Calculated properties

Crystal, Symmetry, Functional, Magnetisation [T], Spin polarisation at Fermi level [%]
ScNi5, #65, DFT-r2SCAN, 0.34, -53